Formula, Space group, System, Functional, Remark, Result
Hf3WO8, P-4m2, -, LDA, -, N(E) within ~0.4 eV of EF 0.319 states/eV per atom
rhombohedral CaY₃Zn₈, "R3m, No. 160", on the lattice of CaY3Al8, r2SCAN, "doubtful: the average over energy may be far from the value at the Fermi level itself, and can even change the other way", N(E) within ~0.4 eV of EF 0.544 states/eV per atom
monoclinic Sr₄Ni₃AuIn₄, "Pm, No. 6", -, r2SCAN, -, N(E) within ~0.4 eV of EF 0.589 states/eV per atom
trigonal TaSn₃SSe₇, "P3m1, No. 156", +0.5% biaxial strain in the (0001) plane, rVV10, -, "N(E) within ~0.4 eV of EF 0.267 states/eV per atom; strain energy per atom 0.495 meV per atom; average in-plane normal stress (+ tensile, − compressive) 0.577 GPa"
monoclinic CaAgZnSi₂, "C2, No. 5", -, HSE06, -, N(E) within ~0.4 eV of EF 0.172 states/eV per atom
orthorhombic FeCoMn, "Pnma, No. 62", -, PBEsol, -, N(E) within ~0.4 eV of EF 1.221 states/eV per atom
monoclinic Sr₆LiMgIn₄, "C2/m, No. 12", -1% uniaxial strain along [100], PBEsol, -, N(E) within ~0.4 eV of EF 0.713 states/eV per atom
cubic Si, "Pm3̄m, No. 221", started as Pm-3m, rev-vdW-DF2, -, N(E) within ~0.4 eV of EF 0.442 states/eV per atom
cubic MgScCuZn, "P4̄3m, No. 215", -, r2SCAN, -, N(E) within ~0.4 eV of EF 0.503 states/eV per atom
BaPdGa, P21/c, -, rev-vdW-DF2, -, N(E) within ~0.4 eV of EF 0.634 states/eV per atom
In4Sn4Bi3Sb, P-43m, -, r2SCAN+rVV10, doubtful, N(E) within ~0.4 eV of EF 0.311 states/eV per atom
trigonal ordered Cd₂SnS₀.₅Te₂.₅, "P3m1, No. 156", -, PBEsol, -, N(E) within ~0.4 eV of EF 0.193 states/eV per atom; Hill shear modulus 22.28 GPa; modulus of elasticity (Hill average) 59.04 GPa; elastic modulus C11 85.81 GPa; elastic modulus C12 43.07 GPa; elastic modulus C13 42.41 GPa
monoclinic Cu₉Zn₂, "C2/m, No. 12", -, r2SCAN, -, N(E) within ~0.4 eV of EF 0.280 states/eV per atom
monoclinic Ca₂CoNi₃, "C2/m, No. 12", -, PBEsol, -, N(E) within ~0.4 eV of EF 1.047 states/eV per atom; maximum site-projected spin moment 0.956 Bohr magnetons
trigonal TaW₃SSe₇, "P3m1, No. 156", -1.5% uniaxial strain along [11-20], GFN1-xTB (tight binding), -, N(E) within ~0.4 eV of EF 0.324 states/eV per atom; strain energy per atom 1.781 meV per atom; applied uniaxial stress (σ > 0 for tension) -2.161 GPa
trigonal Ge₃Si₂C, "P3m1, No. 156", -, PBEsol, -, N(E) within ~0.4 eV of EF 0.158 states/eV per atom